Computed values

Task: estimate the GGA-PBE result for Cs2ZrTe3 (Cmcm).
Answer: decomposition energy (negative if stable) -106 meV/atom